dissociation of CClI2⁻ into CI2⁻ and Cl in the gas phase / ωB97M-V//ωB97X-D3(BJ) (remark: not checked against measurements) / dissociation energy D_0 3.24 eV
gas-phase dissociation SiCl2(OiPr)⁺ → SiCl(OiPr) + Cl⁺ / ωB97M-V//ωB97X-D3(BJ) (remark: not checked against measurements) / dissociation energy D_0 8.61 eV
gas-phase dissociation MoMeCl2⁺ → MoMeCl⁺ + Cl / ωB97M-V//ωB97X-D3(BJ) (remark: not checked against measurements) / dissociation energy D_0 3.59 eV
the gas-phase dissociation Ti(CH2SiMe3)Cl3⁺ → TiCl3⁺ + CH2SiMe3 / ωB97M-V//ωB97X-D3(BJ) (remark: not checked against measurements; the ion is at best metastable) / dissociation energy D_0 2.23 eV
gas-phase dissociation Al(nBu)Cl2⁻ → AlCl2⁻ + nBu / ωB97M-V//ωB97X-D3(BJ) (remark: not checked against measurements) / dissociation energy D_0 1.77 eV
neutral loss of H from rearranged gaseous HfH3Cl⁺ yielding the fragment ion HfH2Cl⁺ / ωB97M-V//ωB97X-D3(BJ) (remark: not checked against measurements) / dissociation energy D_0 1.70 eV
gas-phase dissociation SnHEt⁻ → SnEt⁻ + H / ωB97M-V//ωB97X-D3(BJ) (remark: not checked against measurements) / dissociation energy D_0 2.69 eV
gas-phase dissociation SiF2(NEt2)⁺ → SiF(NEt2)⁺ + F / ωB97M-V//ωB97X-D3(BJ) (remark: not checked against measurements) / dissociation energy D_0 6.01 eV
cleavage of free BrF4⁺ into BrF3 and F with the charge retained on the F fragment / ωB97M-V//ωB97X-D3(BJ) (remark: not checked against measurements) / dissociation energy D_0 7.72 eV
the gas-phase dissociation MoOCl⁺ → MoCl⁺ + O / ωB97M-V//ωB97X-D3(BJ) (remark: not checked against measurements; unsure, as CCSD(T) disagrees) / dissociation energy D_0 5.79 eV
gas-phase process BH(OH2)⁻ → BH⁻ + H2O (parent anion made up of loosely bound fragments) / ωB97M-V//ωB97X-D3(BJ) (remark: not checked against measurements; more diffuse functions might bind the anion more) / dissociation energy D_0 3.80 eV
the gas-phase dissociation SiI(NMe2)2⁻ → SiI(NMe2)⁻ + NMe2 / ωB97M-V//ωB97X-D3(BJ) (remark: not checked against measurements) / dissociation energy D_0 3.41 eV
cleavage of free SiCl3(OH)⁺ into SiCl2(OH) and Cl with the charge retained on the Cl fragment / ωB97M-V//ωB97X-D3(BJ) (remark: not checked against measurements) / dissociation energy D_0 6.67 eV
gas-phase dissociation tBu⁺ → CMe2⁺ + CH3, parent molecule: tert-butyl radical / ωB97M-V//ωB97X-D3(BJ) (remark: not checked against measurements) / dissociation energy D_0 4.87 eV
gas-phase dissociation NiI(NH2)⁺ (rearranged) → NiI⁺ + NH2 / ωB97M-V//ωB97X-D3(BJ) (remark: not checked against measurements; a ground state's spin is unsure) / dissociation energy D_0 2.38 eV
the gas-phase dissociation CH2FI⁺ → CH2I⁺ + F / ωB97M-V//ωB97X-D3(BJ) (remark: not checked against measurements) / dissociation energy D_0 3.34 eV
the gas-phase dissociation AcOMe⁻ (in loosely held pieces) → OAc + CH3⁻, parent molecule: methyl acetate / ωB97M-V//ωB97X-D3(BJ) (remark: not checked against measurements; the ion is at best metastable) / dissociation energy D_0 3.35 eV
gas-phase dissociation Mg(tBu)Cl⁻ → Mg(tBu)⁻ + Cl / ωB97M-V//ωB97X-D3(BJ) (remark: not checked against measurements) / dissociation energy D_0 4.45 eV
gas-phase dissociation Al(SiMe3)Cl⁺ (rearranged) → AlCl⁺ + SiMe3 / ωB97M-V//ωB97X-D3(BJ) (remark: not checked against measurements; unsure, as CCSD(T) disagrees) / dissociation energy D_0 4.60 eV
formation of the In(NCO)2⁻ product ion from gas-phase In(NCO)3⁻ by NCO loss / ωB97M-V//ωB97X-D3(BJ) (remark: not checked against measurements) / dissociation energy D_0 2.76 eV
the gas-phase dissociation Hdmae⁺ → NMe2⁺ + CH2CH2OH, parent molecule: 2-dimethylaminoethanol / ωB97M-V//ωB97X-D3(BJ) (remark: not checked against measurements; a ground state's spin is unsure; the ion is taken intact, though it has a lower isomer) / dissociation energy D_0 4.62 eV
the gas-phase dissociation AlF(NH2)⁺ → AlF⁺ + NH2 / ωB97M-V//ωB97X-D3(BJ) (remark: not checked against measurements) / dissociation energy D_0 4.45 eV
gas-phase dissociation Ni(MeCp)H⁻ → Ni(MeCp) + H⁻ / ωB97M-V//ωB97X-D3(BJ) (remark: not checked against measurements; the double hybrid and the other functionals disagree) / dissociation energy D_0 3.27 eV
unimolecular decomposition of gaseous In(O2CH)⁻ to O2CH and the atomic anion In⁻ / ωB97M-V//ωB97X-D3(BJ) (remark: not checked against measurements; an atom's spin-orbit lowering may be too small) / dissociation energy D_0 4.55 eV
dissociation of GeH2I2⁻ into GeH2I⁻ and I in the gas phase / ωB97M-V//ωB97X-D3(BJ) (remark: not checked against measurements) / dissociation energy D_0 1.65 eV
gas-phase fragmentation [Y(NH2)3]⁺ → [Y(NH2)2]⁺ + NH2 / ωB97M-V//ωB97X-D3(BJ) (remark: not checked against measurements) / dissociation energy D_0 1.58 eV
gas-phase dissociation WO2H(OiPr)⁺ → WO2H⁺ + OiPr / ωB97M-V//ωB97X-D3(BJ) (remark: not checked against measurements) / dissociation energy D_0 3.73 eV
gas-phase dissociation Fe(CO)3(NCMe)⁺ → Fe(CO)3 + MeCN⁺, NCMe: acetonitrile / ωB97M-V//ωB97X-D3(BJ) (remark: not checked against measurements; a ground state's spin is unsure) / dissociation energy D_0 7.19 eV
the gas-phase dissociation SiH3(CH2Ph)⁺ → SiH3 + CH2Ph⁺ / ωB97M-V//ωB97X-D3(BJ) (remark: not checked against measurements) / dissociation energy D_0 2.10 eV
gas-phase dissociation LaH(vinyl)2⁻ → La(vinyl)2 + H⁻ / ωB97M-V//ωB97X-D3(BJ) (remark: not checked against measurements) / dissociation energy D_0 2.74 eV
gas-phase dissociation CH2NH2⁻ → CH2=NH + H⁻, parent molecule: aminomethyl radical / ωB97M-V//ωB97X-D3(BJ) (remark: not checked against measurements; the ion is at best metastable) / dissociation energy D_0 0.31 eV
gas-phase dissociation IF7⁺ (in loosely held pieces) → IF6⁺ + F / ωB97M-V//ωB97X-D3(BJ) (remark: not checked against measurements) / dissociation energy D_0 0.06 eV